{"formula": "Sm2NBr2Cl", "sg": "C2/m", "xc": "r2SCAN+rVV10", "average partial charge on samarium by Bader partitioning [e]": 1.96, "average partial charge on nitrogen by Bader partitioning [e]": -1.76, "average partial charge on bromine by Bader partitioning [e]": -0.70, "average partial charge on chlorine by Bader partitioning [e]": -0.77}
{"formula": "Li3CeBi2", "sg": "P-3m1", "xc": "r2SCAN meta-GGA", "formation energy per atom [eV/atom]": -0.85}
{"formula": "Ti6Co3Ni", "sg": "P2_1/m", "xc": "r2SCAN meta-GGA", "total magnetic moment per atom [μB per atom]": 0.00}
{"formula": "MnPd6Sb", "sg": "P4/mmm", "xc": "r2SCAN meta-GGA", "occupation n_3d per Mn atom": 5.4, "centroid of the occupied Mn 3d PDOS (EF = 0) [eV]": -2.99, "occupation n_4d per Pd atom": 9.4, "centroid of the occupied Pd 4d PDOS (EF = 0) [eV]": -2.69, "occupation n_5s per Sb atom": 1.6, "centroid of the occupied Sb 5s PDOS (EF = 0) [eV]": -9.80}